First-principles data

orthorhombic SrSn(111)/orthorhombic Ca3SiO(100) by r2SCAN+rVV10 with HSE06 band edges (remark: this method failed a lab check: a barrier's change between two metals on one substrate) => E_c − E_F at the interface 0.78 eV, E_F − E_v at the interface -0.22 eV
β-W(110)/monoclinic ZrS3(001) by r2SCAN+rVV10 with HSE06 band edges (remark: this method failed a lab check: a barrier's change between two metals on one substrate) => E_c − E_F at the interface -0.01 eV, E_F − E_v at the interface 1.98 eV
trigonal Te(10-10) covered by cubic KBr(100) by r2SCAN+rVV10 with HSE06 band edges => VBM of KBr relative to Te -2.20 eV, CBM of KBr relative to Te 2.90 eV
amorphous Y0.9Hf0.1O1.55 on GaN by r2SCAN with hybrid band edges (remark: a learned potential made the glass; this method failed a lab check: barrier for electrons) => conduction band offset (Y0.9Hf0.1O1.55 minus GaN) 1.409 eV
HfSi2/CdZnTe2(001) interface by DFT-r2SCAN => interface energy 0.63 J/m^2
Fm-3m KCl(100) on P-3m1 CaCd2As2(0001) by r2SCAN+rVV10 => work of separation W_sep 0.31 J/m^2, shortest distance across the interface 2.89 Å, interfacial dipole -0.93 eV
WSe2/Mo0.25W0.75Se2 vdW heterojunction by r2SCAN+rVV10 with HSE06 band edges => CBM of WSe2 relative to Mo0.25W0.75Se2 0.069 eV
interface of AlAsP (31.25% P) with AlAsP (6.25% P), (001) orientation, at the in-plane lattice constant of GaAs by HSE06 + SOC => CBM of AlAs0.9375P0.0625 relative to AlAs0.6875P0.3125 0.138 eV, VBM of AlAs0.6875P0.3125 relative to AlAs0.9375P0.0625 -0.081 eV, computed bandgap of AlAs0.6875P0.3125 1.930 eV, computed bandgap of AlAs0.9375P0.0625 1.987 eV
orthorhombic ThSe2(101) deposited on cubic InAs(110) by r2SCAN+rVV10 => work of separation W_sep 0.59 J/m^2, shortest distance across the interface 2.79 Å, interfacial dipole 0.39 eV
a-Nb0.8Al0.2O2.3/GaN by r2SCAN with hybrid band edges (remark: a learned potential made the glass; this method failed a lab check: barrier for electrons) => conduction band offset (Nb0.8Al0.2O2.3 minus GaN) 0.887 eV
TiSi2(010) [Fddd] deposited on tetragonal Ta5Si3(110) by r2SCAN+rVV10 => work of separation W_sep 3.85 J/m^2, shortest distance across the interface 2.32 Å, contact potential difference Φ(TiSi2) − Φ(Ta5Si3) 0.50 eV
Hf5Si3/InGaAs2(001) interface by DFT-r2SCAN => interface energy 0.16 J/m^2